Computed values

compound  space group  system  functional  result  measured
Cr$_{2}$AgC  P$\bar{6}$m2, no. 187  -  r2SCAN  theoretical density 7.37 g/cm3; E$_{compound}$ − E$_{competing}$ phases 210 meV atom⁻¹; atomization energy per atom 4.16 eV atom⁻¹; DOS at E$_{F}$ 0.51 per eV per atom  -
HoScS$_{3}$  R32, no. 155  -  r2SCAN+rVV10  theoretical density 4.46 g/cm3; E$_{compound}$ − E$_{competing}$ phases 46 meV atom⁻¹  -
Te$_{8}$IBr  P1, no. 1  -  rev-vdW-DF2  theoretical density 5.62 g/cm3  -
NiWF$_{6}$  R$\bar{3}$, no. 148  -  r2SCAN+U  theoretical density 5.78 g/cm3; E$_{compound}$ − E$_{competing}$ phases -48 meV atom⁻¹  -
WMoN$_{2}$  P6$_{3}$/mmc, no. 194  spin-restricted  r2SCAN  theoretical density 12.69 g/cm3; atomization energy per atom 6.24 eV atom⁻¹; DOS at E$_{F}$ 0.31 per eV per atom  -
cesium manganese bromide (CsMnBr$_{3}$)  P6$_{3}$/mmc, no. 194  -  r2SCAN+rVV10  theoretical density 4.50 g/cm3; E$_{compound}$ − E$_{competing}$ phases -34 meV atom⁻¹; atomization energy per atom 3.36 eV atom⁻¹  density = 4.33 g/cm³ (CsNiCl3 type, X-ray density)
Ag2Fe4Se2S5  C2  -  r2SCAN  theoretical density 4.36 g/cm3; E$_{compound}$ − E$_{competing}$ phases 33 meV atom⁻¹; atomization energy per atom 3.82 eV atom⁻¹  -
ullmannite-type IrSbSe  -  -  PBE  theoretical density 10.61 g/cm3; atomization energy per atom 4.66 eV atom⁻¹  density = 11.04 g/cm³ (pyrite type, 298 K, ordered, X-ray density)
V4C2N  P63/mmc  -  r2SCAN  theoretical density 5.92 g/cm3; atomization energy per atom 6.32 eV atom⁻¹; DOS at E$_{F}$ 0.32 per eV per atom  -
NdScSb  I4/mmm  -  PBE  theoretical density 6.25 g/cm3; E$_{compound}$ − E$_{competing}$ phases 10 meV atom⁻¹; DOS at E$_{F}$ 1.18 per eV per atom  -
Ba$_{2}$SrSnSe$_{4}$  R$\bar{3}$m, no. 166  -  r2SCAN+rVV10  theoretical density 5.10 g/cm3; E$_{compound}$ − E$_{competing}$ phases 64 meV atom⁻¹; atomization energy per atom 4.45 eV atom⁻¹  -
In2AsP  P-4m2  -  r2SCAN  theoretical density 5.14 g/cm3; E$_{compound}$ − E$_{competing}$ phases 6 meV atom⁻¹; atomization energy per atom 3.14 eV atom⁻¹  -